DFT results

Formula & Space group & System & Method & Remark & Spin density integrated over the atom's Voronoi cell [electrons] \\
\hline
baddeleyite-type HfO$_2$ & - & Ta replacing Hf adjacent to Sc replacing Hf, charge -1, spin 1/2, about C1 symmetry, nucleus: Hf with 7 O at 2.04 to 2.24 Å, 3.42 Å from the atom with the most spin & r2SCAN on HSE06 geometries & - & 0.011 \\
4H-SiC & P63mc & interstitial Rh, 4H polytype, charge +1, spin 1, about C3v symmetry, nucleus: Si with 4 C at 1.85 to 1.88 Å, 4.0 Å from the atom with the most spin, mean of 3 alike & DD-PBE0 on HSE06 geometries & the ground state is unsure & 0.031 \\